{"compound": "Si(tert-butyl)2(OMe)2 at a process temperature of 200 °C", "method": "PBE-D3", "transition-structure energy on the oxide substrate [eV]": 0.85, "reaction energy on oxide [eV]": -0.34, "log (base 10) of the selectivity factor for oxide": 3.79}
{"compound": "SiMe3(N1CCCCC1), 200 °C", "method": "PBE-D3", "transition-structure energy on the oxide substrate [eV]": 0.20, "reaction energy on oxide [eV]": -0.69}
{"compound": "SiMe(iPr)2(NMe2), 250 °C", "method": "B3LYP-D3(BJ)", "transition-structure energy on the oxide substrate [eV]": 0.36, "reaction energy on oxide [eV]": -0.88}
{"compound": "SiH2Me(NHMe), 250 °C", "method": "PBE-D3", "transition-structure energy on the oxide substrate [eV]": 0.22, "reaction energy on oxide [eV]": -0.59, "log₁₀ of the saturation dose for coating the hole, in Pa·s": 4.23}
{"compound": "BMe(CF3)Cl, 200 °C", "method": "B3LYP-D3(BJ)", "transition-structure energy on the oxide substrate [eV]": 0.09, "reaction energy on oxide [eV]": -0.64}
{"compound": "SiH2Me(NHMe), 150 °C", "method": "PBE-D3", "transition-structure energy on the oxide substrate [eV]": 0.22, "reaction energy on oxide [eV]": -0.59, "log₁₀ of the saturation dose for coating the hole, in Pa·s": 4.74}
{"compound": "GeMe2(SMe)(OMe), 200 °C", "method": "B3LYP-D3(BJ)", "transition-structure energy on the oxide substrate [eV]": 0.45, "reaction energy on oxide [eV]": -0.25}
{"compound": "TMSOMe at 350 °C", "method": "PBE-D3", "transition-structure energy on the oxide substrate [eV]": 0.86, "reaction energy on oxide [eV]": -0.26, "log (base 10) of the selectivity factor for oxide": 1.96, "log10(coated area/total area) for the slower surface": -1.49}